First-principles data

Compound; System; Functional; Remark; Oxygen-17 quadrupolar coupling C_Q [MHz]; Asymmetry ηQ of the quadrupole coupling tensor
InGaZnO₄ (amorphous, quench rate = 270 K/ps); "O atom (bonded to 2 In and 1 Ga; 3.09 Å from the defect) at an O vacancy (charge +2; the missing O was bonded to 2 In and 2 Zn; nearest metals In at 2.2 Å, In at 2.4 Å, Zn at 2.7 Å, Zn at 2.9 Å and Zn at 3.1 Å)"; DFT-r2SCAN; "such values missed their lab check; a learned potential made the glass"; 5.56; 0.27
amorphous In-Ga-Zn oxide (In:Ga:Zn = 4:1:1); "O atom (bonded to 1 In and 3 Zn; 2.74 Å from the defect) at an O vacancy (charge +2; the missing O was bonded to 1 In, 1 Ga and 2 Zn; nearest metals In at 2.3 Å, Zn at 2.4 Å, Zn at 2.5 Å, Ga at 3.1 Å and Zn at 3.2 Å)"; DFT-r2SCAN; "such values missed their lab check; a learned potential made the glass; includes a lasting rearrangement of the glass"; 2.31; 0.76